[DFT (PBE)] MnFe2Ni9 in Cmmm: density of states within about 0.4 eV of the Fermi energy = 0.802 states/eV per atom, spin polarisation near the Fermi level = -39.73 %, highest spin moment of any atom = 3.268 μB
[DFT (PBEsol)] AlBN2 in Pmc2_1: εs = 10.4